We ran r²SCAN+rVV10 on ZrTe4 (P4/mcc) and found that its net magnetization is 0.00 μB/atom.
We ran r²SCAN on Ni5Ir (C2/m) and found that its net magnetization is 0.81 μB/atom.
We ran r²SCAN+rVV10 on Sr2AuSb (Fm-3m) and found that its net magnetization is 0.00 μB/atom.
We ran r²SCAN on Sr3Sn5O12 (Ia-3d) and found that its net magnetization is 0.00 μB/atom.
We ran PBEsol on TiNb4Mo3 (R-3m) and found that its net magnetization is 0.00 μB/atom.
When Sr3Al2As4 (C2/c) is calculated with r²SCAN, the net magnetization is 0.00 μB/atom.
We ran r²SCAN+rVV10 on KCu3As2 (C2/m) and found that its net magnetization is 0.00 μB/atom.
We ran r²SCAN on Na2Pb(BO3)2 (R-3) and found that its net magnetization is 0.00 μB/atom.
We ran r²SCAN on LaEr2Si4 (Immm) (remark: 4f moments left out) and found that its net magnetization is 0.00 μB/atom.
When KZnBe3F9 (P-6c2) is calculated with r²SCAN+rVV10, the net magnetization is 0.00 μB/atom.
When BaCa2MgSi2O8 (P-3) is calculated with r²SCAN+rVV10, the net magnetization is 0.00 μB/atom.
We ran r²SCAN on Mn2VO5 (C2/c) and found that its net magnetization is 0.00 μB/atom.
We ran HSEsol on Ba3WN4 (Pbca) and found that its net magnetization is 0.00 μB/atom.
When RbAu3Cd5 (Cmcm) is calculated with r²SCAN, the net magnetization is 0.00 μB/atom.
When CuGeON (Pmc2_1) is calculated with HSE06, the net magnetization is 0.00 μB/atom.
We ran r²SCAN on CuMn4GaS8 (F-43m) and found that its net magnetization is 1.14 μB/atom.